Formula  Space group  System  Functional  Remark  Result
C14H14N4O6  P-1, triclinic  -  HSE06+D3(BJ)  -  calculated minimum direct band gap 3.492 eV
Cd3Sn2Se3TeS  Cm  on the lattice of Cd3Zn2Se3TeS  HSE06  doubtful: a control may not isolate what it is meant to, or may not be quite as described  calculated minimum direct band gap 1.707 eV
Tl4HClBr2  P2/m, monoclinic  keeping the Cs4HClBr2 lattice  PBEsol  -  calculated minimum direct band gap 1.803 eV
C7H9NO2S  P1  +0.75% biaxial strain in the (100) plane  GLLB-SC  -  calculated minimum direct band gap 6.101 eV
SnPt2O6  C2/m, monoclinic  shear strain of +4.5% between the [001] and [010] directions  r²SCAN+D3(BJ)  -  calculated minimum direct band gap 2.069 eV
C2H4N2Te2  P21/c, monoclinic  keeping the C2H4N2Se2 lattice  r²SCAN+D3(BJ)  -  calculated minimum direct band gap 0.995 eV
ordered Ge0.5Sn0.5S0.25Te0.75  P4mm, tetragonal  -  LDA (VWN)  -  calculated minimum direct band gap 0.434 eV
C20H17N3O3  P1, triclinic  at a pressure of 4 GPa  TPSS  -  calculated minimum direct band gap 3.087 eV
Li2SnF6  R3, rhombohedral  keeping the Li2PbF6 lattice  TASK  -  calculated minimum direct band gap 7.810 eV
LiAgCrO4  I-4, tetragonal  +2.4% uniaxial deformation along [001]  evGW@r²SCAN  -  calculated minimum direct band gap 5.705 eV; optical transition energy (median) 9.623 eV
Rb2AgAsF6  Fm-3m, cubic  keeping the Rb2AgRuF6 lattice  MS1  -  calculated minimum direct band gap 3.375 eV
ordered Ca2Mg0.5Cd0.5PAs  Cm, monoclinic  -  HSE06  -  calculated minimum direct band gap 2.090 eV